compound  space group  system  functional  remark  result
Y6Zn5Sn  Immm, no. 71  neutral Y vacancy (V_Y) (next to 2 Sn, 6 Y and 6 Zn), 24-atom simulation cell  PBEsol  -  density of states within about 0.4 eV of the Fermi level 0.825 states/eV per atom
Cu3VSSe3  R3m  -  LDA  -  mean electron effective mass 1.50 m_e
TiAu2(1 0 1) surface  I4/mmm, no. 139  15.8 Å thick film  SOGGA  -  density of states within about 0.2 eV of the Fermi level 0.833 states/eV per atom; spin polarisation near the Fermi level 20.00 %; largest spin moment on one atom 0.364 μB
InAl4PSb4  I-4, no. 82  -  PBEsol  -  volume 28 Å³/atom
Co12HfTiSi8  P-6m2, no. 187  -  AM05  doubtful: it includes the strain energy of another functional's geometry  formation energy -0.7 eV/atom
GaAl2P2Sb  Cm  (010) surface, 10.0 Å film  PBEsol  -  ionization energy 5.3 eV
V2TiO5  Cmcm, no. 63  -  r2SCAN+D3(BJ)-ATM  -  largest spin moment on one atom 1.597 μB
KNaTiF6  P312, no. 149  neutral Ti interstitial (Ti_i), 27-atom cell, chemical potentials of the pure elements  PBEsol  -  formation energy 1.1 eV